Calculated properties

formula, symmetry, case, theory, remark, result
kermesite (Sb₂OS₂), -, "V(S), Wyckoff position 2i (0.49, 0.31, 0.2), at the chemical potential limit that most favours the defect", r2SCAN+rVV10 with HSE06 band edges, further charges may be stable, formation energy with Fermi level in mid gap 1.06 eV
Sc2Fe3Si, P63/mmc, "(10-12) surface, ending in Sc over 2 Fe, Sc and Fe", DFT-r2SCAN, -, surface energy 2.01 J/m2
Ca2NbN3, C2/c, "Ca and Nb on each other's sites, charge: 0", DFT-r2SCAN, -, energy to exchange two nearby atoms 1.92 eV
Ba₃Al(BO₃)₃, "R3̄, No. 148", "V(O), Wyckoff position 18f (0.04, 0.14, 0.38)", DD-RSH-CAM, -, transition level above valence band (+2/0) 5.51 eV; transition level below conduction band (+2/0) 2.76 eV; transition level above valence band (0/-1) 7.15 eV; transition level below conduction band (0/-1) 1.11 eV; transition level above valence band (-1/-2) 7.59 eV; transition level below conduction band (-1/-2) 0.67 eV